Calculated properties

Formula	Space group	Case	Method	Remark	Result
amorphous indium gallium zinc oxide with an atomic ratio of In:Ga:Zn = 2:1:2	-	O atom (bonded to 2 In and 2 Zn at 1.99 to 2.18 Å), quenched sample no. 1, free of defects	LAK on r2SCAN geometries	such values missed their lab check; a learned potential made the glass	¹⁷O QCC (C_Q) -1.99 MHz
clean W(110)	-	ordered monolayer of the thiol C6H6S (R-SH → RS* + ½ H2, R = phenyl), coverage 4.04 molecules nm⁻², 2 per surface cell	optB88-vdW on rev-vdW-DF2 geometries	this kind of calculation missed its lab check; such changes were mostly too negative; noisy by about 0.05 eV	work function difference (coated minus uncoated) -1.87 eV
cubic Ir	Fm$\bar{3}$m	freestanding (100) thin film (t = 0.77 nm), number of atomic layers N = 4	PBEsol + non-self-consistent spin-orbit coupling on rescaled r2SCAN geometries	-	N(E$_F$) 1.45 states/(eV atom)
orthorhombic Lu$_5$Au$_2$Te$_2$	Cmce	r2SCAN-optimized geometry with lattice parameters b < c < a	r2SCAN+SOC + Boltzmann transport with a constant mean free path	the same calculation in r2SCAN missed its lab check; without dispersion, so weakly bound layers or chains may lie too far apart; so anisotropic that a polycrystal's value can lie far from the mean	low-field Hall coefficient R$_0$ for H ∥ a at T = 295 K 3.82 ×10⁻¹⁰ m³/C; 295 K ordinary Hall coeff. (low field, B along b, − for electrons, + for holes) -21.9 ×10⁻¹⁰ m³/C; R$_H$ (ordinary, B → 0, B ∥ c, T = 295 K, negative if electron-like) 3.09 ×10⁻¹⁰ m³/C; ordinary Hall effect (OHE) coefficient averaged over orientations at 295 K (weak field, negative for electrons) -4.98 ×10⁻¹⁰ m³/C